HSE06+D3(BJ) gives C6H2F4O2 (P21/c) (+3% biaxial strain in the (010) plane, other dimensions held) an electron effective mass m* of 0.62 mₑ.
rVV10 gives AgH4C2N3Se2 (P21/c, monoclinic) an electron effective mass m* of 0.95 mₑ.
r2SCAN gives BaSbO3 (C2/m, monoclinic) (+2.25% axial strain along [001] at fixed cross-section) (remark: doubtful) an electron effective mass m* of 0.26 mₑ.
HSE06+D3(BJ) gives C8H14O4 (P1, triclinic) ((010) in-plane biaxial strain of +0.5%) (remark: doubtful) an electron effective mass m* of 5.76 mₑ.
TM predicts that Ag3NbSe2Te2 (Fmm2, orthorhombic) has an electron effective mass m* of 0.67 mₑ.
PBEsol gives CoPS (Pca21, orthorhombic) an electron effective mass m* of 2.43 mₑ.
rMS-RPBEl gives C2H2Cl4 (P21/c) (remark: doubtful) an electron effective mass m* of 7.66 mₑ.
r2SCAN gives CdAuF5 (P-1, triclinic) ((001) in-plane biaxial strain of -1.5%) (remark: doubtful) an electron effective mass m* of 5.01 mₑ.
PBEsol gives chalcopyrite CuBSe2 (P = 12 GPa) an electron effective mass m* of 0.40 mₑ.
r2SCAN+D4 predicts that Cu5PO4Te (P4/nmm, tetragonal) has an electron effective mass m* of 0.29 mₑ.
HSE06 predicts that Al5As3Se3 (Pmm2, orthorhombic) (P = 0.5 GPa) (remark: doubtful) has an electron effective mass m* of 0.33 mₑ.
HLE17 gives Al5Sb3Se3 (Pmm2, orthorhombic) an electron effective mass m* of 0.24 mₑ.
HSE06 predicts that Cs6TeSO8F2 (F-43m, cubic) ((111) in-plane biaxial strain of +3%) has an electron effective mass m* of 0.75 mₑ.
r2SCAN gives LiNa2AgO2 (I4/mmm, tetragonal) an electron effective mass m* of 1.35 mₑ.
PBEsol gives GaAl7As8 (Pmm2, orthorhombic) (remark: doubtful) an electron effective mass m* of 0.33 mₑ.
GLLB-SC gives CBrAs (R3m, rhombohedral) (remark: doubtful) an electron effective mass m* of 1.50 mₑ.
rev-vdW-DF2 predicts that PbBi2Te2Se2 (P2/m, monoclinic) (remark: doubtful: the gap is so narrow that the bands may be inverted) has an electron effective mass m* of 0.13 mₑ.
AK13 predicts that KBiSTe (Cm) has an electron effective mass m* of 0.63 mₑ.
rev-vdW-DF2 gives Nb2O5 (P-1, triclinic) an electron effective mass m* of 1.42 mₑ. As measured, Nb2O5 (α) has an electron mass of 4 m_e (oxygen-deficient, n-type, Seebeck effect).
optB88-vdW predicts that wurtzite CdSe (+2.4% uniaxial deformation along [1-100]) has an electron effective mass m* of 0.05 mₑ. Measurements on unstrained CdSe (P63mc) find an electron mass of 0.13 m_e (at Γ).
mTASK predicts that Li2TaBiO6 (R3, rhombohedral) has an electron effective mass m* of 0.63 mₑ.
HSE06+D3(BJ) gives C8H32N4O16P4 (I-4) an electron effective mass m* of 0.99 mₑ.
HSE06 gives Cs3Rb2CuBiSb (R3m, rhombohedral) an electron effective mass m* of 0.18 mₑ.
HSE06 gives zircon-type YbAsO4 (+1.5% uniaxial deformation along [001]) an electron effective mass m* of 0.42 mₑ.